{"compound": "Li7Cu", "space_group": "Cmmm, orthorhombic", "system": "strained +3% in shear between [010] and [100]", "method": "DFT (PBEsol)", "calculated band-gap energy [eV]": 0.00}
{"compound": "ZrCoPtAl", "space_group": "F-43m", "system": "on the lattice of TiCoPtAl", "method": "WC", "magnetization M [Bohr magnetons per atom]": 0.25}
{"compound": "W3MoN4", "space_group": "Fdd2, orthorhombic", "method": "DFT (r2SCAN)", "electronic DOS in a window of about ±0.4 eV centered on the Fermi energy [states/eV per atom]": 0.518, "energy relative to the Imm2 ordering [meV per atom]": 1.427}
{"compound": "HgZnTe2", "space_group": "P3m1, trigonal", "method": "DFT (PBEsol)", "average volume per atom [A^3/atom]": 31.2}
{"compound": "RbLiPb2S3", "space_group": "Cm, monoclinic", "method": "DFT (r2SCAN)", "remark": "doubtful: it relaxed to a cell whose proportions differ from the given one's by over 8%", "average volume per atom [A^3/atom]": 29.9}
{"compound": "Mg3Zn3Se5Te", "space_group": "P3m1, trigonal", "system": "lattice fixed to that of Cd3Zn3Se5Te", "method": "DFT (r2SCAN)", "mean nearest-neighbor separation [Å]": 2.547, "mean distance between the magnesium site and the 4 closest atoms [Å]": 2.620}
{"compound": "Na2RbAsF6", "space_group": "Fm-3m, cubic", "method": "GW (G0W0@PBEsol)", "calculated minimum vertical band gap [eV]": 5.439, "median energy of optical excitations [eV]": 11.63}
{"compound": "V3Si2C2N3", "space_group": "R3m", "method": "DFT (r2SCAN)", "remark": "doubtful", "DOS spin polarization near EF [%]": 46.91, "largest local magnetic moment (spin contribution) [μB]": 1.904}
{"compound": "21R-SiC", "system": "at a pressure of 8 GPa", "method": "hybrid DFT (HSE06)", "calculated minimum vertical band gap [eV]": 3.990, "experiment": "SiC (3C, F-43m) at ambient pressure: smallest direct gap 6.0 eV (298 K)"}
{"compound": "TaPt3Se8", "space_group": "C2/m, monoclinic", "system": "at a pressure of 2 GPa", "method": "r²SCAN+rVV10", "electronic DOS in a window of about ±0.4 eV centered on the Fermi energy [states/eV per atom]": 0.291}
{"compound": "Si2H2Cl4", "space_group": "P21/c", "method": "MS-PBEl", "remark": "doubtful", "hole eff. mass (directional harmonic avg.) [m0]": 6.602}
{"compound": "BaSrCaLaTe4", "space_group": "P2/m, monoclinic", "method": "hybrid DFT (HSE06)", "calculated band-gap energy [eV]": 0.00}
{"compound": "stannite-type Cu2CdSiTe4", "system": "(100)-plane biaxial strain: -1.5%", "method": "MACE-MPA-0 (machine-learned potential)", "average volume per atom [A^3/atom]": 28.7}
{"compound": "Y2Cr2C3", "space_group": "C2/m, monoclinic", "method": "DFT (PBEsol)", "electronic DOS in a window of about ±0.2 eV centered on the Fermi energy [states/eV per atom]": 0.651, "Hill shear modulus [GPa]": 71.07, "Hill-averaged Young's modulus [GPa]": 186.9, "νH": 0.315, "longitudinal wave speed cL in a polycrystal [km/s]": 6.751, "aggregate shear-wave velocity VS [km/s]": 3.510}
{"compound": "W2Pt2AgAu", "space_group": "Imma", "method": "EAM (force field)", "average volume per atom [A^3/atom]": 16.4}
{"compound": "Mg2Pt4AlGa3", "space_group": "C2, monoclinic", "method": "DFT (r2SCAN)", "electronic DOS in a window of about ±0.4 eV centered on the Fermi energy [states/eV per atom]": 0.339, "energy relative to the Fmm2 ordering [meV per atom]": -0.515}